Calculated properties

At the DFT (PBEsol) level, rhombohedral TiTaAuC (space group R3m) shows a formation enthalpy of -0.62 eV/atom.